Computed values

According to r²SCAN, a neutral vacant oxygen site in YO in #166 (28-atom cell, Y-rich) has a ΔEf of 0.64 eV.
According to HSE, a neutral iridium-on-silicon antisite defect in IrTaSi in #62 (24-atom cell, from the pure elements) (remark: doubtful: it includes the strain energy of another functional's geometry) has a ΔEf of 2.50 eV.
At the HSE level, a neutral Zn vacancy in ZnTiF6 in P-31c (48-atom cell, from the pure elements) (remark: doubtful: it includes the strain energy of another functional's geometry) shows a ΔEf of 11.86 eV.
At the PET-OMat-S (machine-learned potential) level, a neutral scandium-on-copper antisite defect in CuFe₂Sc₅ in #69 (32-atom cell, from the pure elements) shows a ΔEf of 1.57 eV.
According to GGA-PBEsol, a neutral vacant silver site in AgNiLa₂ in #11 (32-atom cell, from the pure elements) has a ΔEf of 0.84 eV.
At the rMS-RPBEl level, a neutral vacant selenium site (site 3 of 3) in WSe₆ICl₆ in #2 (28-atom cell, from the pure elements) (remark: doubtful: it includes the strain energy of another functional's geometry) shows a ΔEf of -0.16 eV.
At the r2SCAN+rVV10 level, a neutral vacant tantalum site (next to 12 Mn and 4 Ta) in Mn₃Ta in #156 (36-atom cell, Ta-rich) (remark: not the ground state; doubtful: it includes the strain energy of another functional's geometry) shows a ΔEf of 3.46 eV.
At the LAK level, a neutral Ga interstitial in Ga3AlPAs3 in Pc (32-atom cell, from the pure elements) (remark: doubtful: it includes the strain energy of another functional's geometry) shows a ΔEf of 3.38 eV.
At the HSE level, a neutral Al vacancy (site 4 of 4) in Ni3Al8 in C2/m (33-atom cell, Al-rich) (remark: doubtful: it includes the strain energy of another functional's geometry) shows a ΔEf of -0.17 eV.
According to r²SCAN, a neutral vacant rubidium site in VRbBr₃ in #194 (30-atom cell, from the pure elements) has a ΔEf of 2.74 eV.
At the r²SCAN level, a neutral vacant tin site (4-fold site) in Sn₃ZnRh₄Sr₂ in #115 (30-atom cell, from the pure elements) shows a ΔEf of 2.60 eV.
According to PET-OMAD-S (machine-learned potential), a neutral Ba interstitial in Ba2IrPt3Ge4 in P-4m2 (30-atom cell, from the pure elements) has a ΔEf of 3.87 eV.
At the r2SCAN+rVV10 level, a neutral tin-on-zirconium antisite defect in Sn₂ZrSe₆ in #164 (36-atom cell, from the pure elements) shows a ΔEf of 3.94 eV.
According to PET-MAD-S 1.6 (machine-learned potential), a neutral niobium-on-molybdenum antisite defect (site 1 of 4) in Mo₁₅Nb in #221 (32-atom cell, Nb-rich) has a ΔEf of -0.26 eV.
According to LDA, a neutral vacant aluminum site (site 3 of 4) in ordered In₀.₅Al₀.₅P₀.₁₂₅As₀.₈₇₅ in #160 (48-atom cell, from the pure elements) (remark: doubtful: it includes the strain energy of another functional's geometry) has a ΔEf of 3.46 eV.
According to r²SCAN, a neutral vacant radium site in SrRaBr₄ in #166 (24-atom cell, from the pure elements) has a ΔEf of 9.70 eV.
According to BEEF-vdW, a neutral vacant zinc site in ZnCu₂IrSc₄ in #166 (32-atom cell, from the pure elements) (remark: doubtful: it includes the strain energy of another functional's geometry) has a ΔEf of 1.42 eV.
According to HSE, a neutral magnesium-on-tellurium antisite defect (site 4 of 4) in Zn₅Mg₂Te₇ in #44 (28-atom cell, from the pure elements) (remark: doubtful: it includes the strain energy of another functional's geometry) has a ΔEf of 3.69 eV.
At the mBEEF level, a neutral Rh vacancy in CrFe4Rh in F-43m (24-atom cell, from the pure elements) (remark: doubtful: it includes the strain energy of another functional's geometry) shows a ΔEf of 3.80 eV.
At the r2SCAN+rVV10 level, a neutral vacant mercury site in HgMnSe₂ in #194 (32-atom cell, from the pure elements) shows a ΔEf of 0.34 eV.
According to HSE, a neutral zinc-on-mercury antisite defect (site 1 of 2) in ZnHgCdTe₃ in #156 (36-atom cell, from the pure elements) has a ΔEf of -0.68 eV.
According to r²SCAN, a neutral arsenic-on-silicon antisite defect in Nb₅SiAs₂ in #15 (32-atom cell, from the pure elements) has a ΔEf of 0.87 eV.
At the LDA level, a neutral Zr vacancy in HfZrSe2Te2 in P-3m1 (48-atom cell, from the pure elements) (remark: doubtful: it includes the strain energy of another functional's geometry) shows a ΔEf of 4.90 eV.
At the r²SCAN level, a neutral Pt vacancy (6-fold site) in Ba3Pt7Sn2 in C2/m (36-atom cell, from the pure elements) shows a ΔEf of 2.10 eV.
At the r2SCAN+D3(BJ)-ATM+SOC level, a neutral Se-on-Sc antisite (site 2 of 3) in Sc5AsSe4 in Immm (30-atom cell, from the pure elements) (remark: doubtful: it includes the strain energy of another functional's geometry) shows a ΔEf of 2.01 eV.
According to HSE, a neutral zinc-on-mercury antisite defect (site 1 of 2) in ordered Hg₀.₂₅Zn₀.₇₅S in #160 (48-atom cell, from the pure elements) has a ΔEf of -1.68 eV.
At the GGA-PBEsol level, a neutral gallium-on-arsenic antisite defect in ordered GaP₀.₅As₀.₂₅Sb₀.₂₅ in #6 (32-atom cell, from the pure elements) (remark: doubtful) shows a ΔEf of 1.39 eV.
At the PET-OMat-S (machine-learned potential) level, a neutral vacant nickel site in NiPt₂Fe₉ in #123 (48-atom cell, from the pure elements) shows a ΔEf of 1.77 eV.
According to r²SCAN, a neutral gallium-on-barium antisite defect in GaBa in #194 (24-atom cell, Ba-rich) (remark: doubtful) has a ΔEf of 0.69 eV.
At the HSE level, a neutral vacant tin site in SnPt₆Mg in #123 (32-atom cell, from the pure elements) (remark: doubtful: it includes the strain energy of another functional's geometry) shows a ΔEf of 3.41 eV.
At the r²SCAN level, a neutral vacant sulfur site in ordered SnS₀.₅Se₁.₅ in #31 (24-atom cell, from the pure elements) (remark: doubtful: it includes the strain energy of another functional's geometry) shows a ΔEf of 1.59 eV.
At the r2SCAN+SOC level, a neutral tin-on-silver antisite defect in Sn₂Ag in #139 (27-atom cell, Ag-rich) shows a ΔEf of 0.17 eV.